Computed values

Calculations on MoSb2O4(TeO3)2 (C2/c, No. 15) with DFT-HSE06 yield a theoretical energy gap of 3.44 eV.
With evGW0, we obtain for spinel Y2CdSe4 a theoretical energy gap of 2.15 eV.
Calculations on KBaPS4 (Pnma, No. 62) with DFT-HSE06 yield a theoretical energy gap of 3.30 eV.
Calculations on Ba2Sc2O5 (Ima2, No. 46) with an optimally tuned hybrid with spin-orbit coupling yield a theoretical energy gap of 4.89 eV.
With r2SCAN+rVV10, we obtain for Cu8Sn (I4/mmm) a theoretical energy gap of 0.00 eV.
With DFT-HSE06, we obtain for Na2MgGeO4 (I-4, No. 82) a theoretical energy gap of 5.22 eV.
Calculations on In2AlN3 (Imm2, No. 44) with DFT-HSE06 yield a theoretical energy gap of 1.63 eV.
With DFT-HSE06, we obtain for Y3U2O10 (C2/m, No. 12) a theoretical energy gap of 1.62 eV.
With DFT-HSE06, we obtain for Ba12TiRu3O28 (P1, No. 1) a theoretical energy gap of 0.37 eV.
Calculations on Pb8RhSn7Te16 (P1, No. 1) with DFT-HSE06 yield a theoretical energy gap of 0.00 eV.
With DFT-HSE06, we obtain for Sc7IrMo12O48 (P1, No. 1) a theoretical energy gap of 3.20 eV.
Calculations on Ca3Fe4V6O24 (P-1, No. 2) with DFT-HSE06 yield a theoretical energy gap of 3.76 eV.
With DFT-HSE06, we obtain for RbCu2TaSe4 (Ama2) a theoretical energy gap of 2.64 eV.
Calculations on Pd3As (I-4) with DFT-r2SCAN yield a theoretical energy gap of 0.00 eV.
Calculations on W23ReN48 (C222, No. 21) with DFT-r2SCAN yield a theoretical energy gap of 0.00 eV.
With DFT-HSE06, we obtain for InSbO4 (P2/c) a theoretical energy gap of 2.94 eV.